First-principles data

Sc₄ZnN₃ (P6₃/mmc) by SOGGA11 -> density of states within about 0.4 eV of the Fermi level 0.395 states/eV per atom
HfZrV₄ (F4̄3m), Hf-site W, 1 in 4 by DFT-PBEsol -> density of states within about 0.4 eV of the Fermi level 1.644 states/eV per atom
NbW₄S₅Se₅, Se-site Bi (site 1 of 5) in a sheet, 1 in 10 by DFT-HSE06 (remark: doubtful) -> work function 5.19 eV
SrLa₂ (P3̄m1) by DFT-PBEsol (remark: without LO-TO splitting) -> highest zone-center phonon 98 cm⁻¹
ZrPtCuAl (F4̄3m) by DFT-r2SCAN -> lattice constant a 6.335 Å
NbRh, (101) thin film, about 11 Å thick, with V for the outermost Nb by HSEsol -> magnetic moment 0.43 μB per atom
UOS (P4/nmm) by DFT-r2SCAN -> magnetic moment 0.66 μB per atom
BaNiSi (P4/nmm) by WC (remark: doubtful: it includes the strain energy of another functional's geometry) -> formation energy -0.51 eV per atom